compound  system  theory  remark  result
freestanding Hf₀.₅Zr₀.₅O₂ membrane with (001) faces and 2 cation layers, derived from the polar oIII polymorph (Pca2_1)  polar axis c, Hf and Zr in alternate planes, with 2 H2O taken up on each face per 26 Å² cell  r2SCAN+rVV10  not checked against measurements; it may have no barrier to the lower form; only metastable  Δd_1,2/d_bulk (cation layers counted from the positive-polarization face) 2.9 %
freestanding (001)-oriented tetragonal HfO₂ (P42/nmc) thin film with a thickness of 5 cation layers  indexed on a 3.6 × 3.6 × 5.2 Å cell, bare  r2SCAN+rVV10  this method missed its lab check; it may have no barrier to the lower form; only metastable  deviation of the cation interplanar spacing d_1,2 from its bulk value (planes indexed from the surface, averaged over the two film surfaces) 1.8 %; deviation of the cation interplanar spacing d_2,3 from its bulk value (planes indexed from the surface, averaged over the two film surfaces) 1.1 %
freestanding ZrO₂ membrane with (111) faces and 5 cation layers, derived from the centrosymmetric Pbcn polymorph  indexed on a 5.0 × 5.6 × 5.2 Å cell, with 2 × (O replaced by NH) on each face per 48 Å² cell  r2SCAN+rVV10  not checked against measurements; the Pbcn crystal isn't quite a minimum; it may have no barrier to the lower form; only metastable  deviation of the cation interplanar spacing d_1,2 from its bulk value (planes indexed from the surface, averaged over the two film surfaces) -3.9 %; deviation of the cation interplanar spacing d_2,3 from its bulk value (planes indexed from the surface, averaged over the two film surfaces) 0.9 %